First-principles data

According to DD-RSH-CAM with spin-orbit coupling, Rb2AgVSe4 (Fddd) has a computed minimum direct energy gap less the fundamental gap with the dielectric-dependent range-separated hybrid DD-RSH-CAM of 0.33 eV.